First-principles data

CaF2(111)/BaMg2As2(0001) / r2SCAN+rVV10 / ideal work of separation: 0.550 J m⁻² / minimum atom–atom distance between film and substrate: 1.94 Å / interface dipole Δ: -0.477 eV
NaAlF4(010)/ZnO(11-20) heterojunction / r2SCAN+rVV10 with HSE06 band edges / valence band offset Ev(NaAlF4) − Ev(ZnO): -3.54 eV / conduction band offset Ec(NaAlF4) − Ec(ZnO): 3.23 eV
HfTa2B2 (space group P4/mbm) / r²SCAN / net spin moment: 0.0 μB per atom
Pt(100)/NbRh3(100), fit 2 / r2SCAN+rVV10 / ideal work of separation: 6.75 J m⁻² / minimum atom–atom distance between film and substrate: 2.73 Å / contact potential difference Φ(Pt) − Φ(NbRh3): 0.897 eV
interface of Ga0.25In0.75As with GaSb0.9375As0.0625 (substrate: InP(001)) / HSE06 + spin-orbit coupling / conduction band offset Ec(GaAs0.0625Sb0.9375) − Ec(In0.75Ga0.25As): 0.958 eV / valence band offset Ev(In0.75Ga0.25As) − Ev(GaAs0.0625Sb0.9375): -0.718 eV / computed band gap Eg of Ga0.25In0.75As: 0.448 eV / computed band gap Eg of GaSb0.9375As0.0625: 0.688 eV
Fm-3m BaSe(100) on I-43d Bi4Ge3O12(100) / r2SCAN+rVV10 with HSE06 band edges / valence band offset Ev(BaSe) − Ev(Bi4Ge3O12): 2.01 eV / conduction band offset Ec(BaSe) − Ec(Bi4Ge3O12): 0.0916 eV
Fm-3m ZrO2(111) on R-3m GaGeTe(0001) / r2SCAN+rVV10 / ideal work of separation: 0.266 J m⁻² / minimum atom–atom distance between film and substrate: 3.33 Å / interface dipole Δ: 0.0647 eV
interface of In0.1875Ga0.8125As0.625Sb0.375 with In0.0625Al0.5625Ga0.375As0.4375Sb0.5625 (substrate: InP(001)) / HSE06 + spin-orbit coupling / conduction band offset Ec(In0.0625Al0.5625Ga0.375As0.4375Sb0.5625) − Ec(In0.1875Ga0.8125As0.625Sb0.375): 0.711 eV / valence band offset Ev(In0.1875Ga0.8125As0.625Sb0.375) − Ev(In0.0625Al0.5625Ga0.375As0.4375Sb0.5625): 0.132 eV / computed band gap Eg of In0.1875Ga0.8125As0.625Sb0.375: 0.552 eV / computed band gap Eg of In0.0625Al0.5625Ga0.375As0.4375Sb0.5625: 1.40 eV
MgBe2N2 (space group P-3m1) / vdW-DF-cx / density: 3.05 g/cm³ / signed distance to the hull of all other phases (positive above): -98 meV/atom
Al(110)/MgV2O6(001) / r2SCAN+rVV10 / minimum atom–atom distance between film and substrate: 1.78 Å / interface dipole Δ: -0.298 eV
ZrTa2C2 (space group Immm, #71), (010) face / r²SCAN / vacuum work function: 3.8 eV
CdO(100)/MgWO4(010) / r2SCAN+rVV10 / ideal work of separation: 1.04 J m⁻² / minimum atom–atom distance between film and substrate: 2.15 Å / interface dipole Δ: -0.563 eV
interface between ZrN and Ge(001) / r²SCAN / areal energy density of the interface: 1.70 J m⁻²
Fm-3m Ir(100) on I4/mmm Sr3Ti2O7(001) / r2SCAN+rVV10 / minimum atom–atom distance between film and substrate: 2.19 Å / interface dipole Δ: 3.93 eV
RbCl(100)/KBr(100) heterojunction, fit 2 / r2SCAN+rVV10 with HSE06 band edges / valence band offset Ev(RbCl) − Ev(KBr): -0.724 eV / conduction band offset Ec(RbCl) − Ec(KBr): 0.0520 eV
TiN(100)/SrS2(001) / r2SCAN+rVV10 (remark: this method failed a lab check: work of separation) / ideal work of separation: 1.83 J m⁻²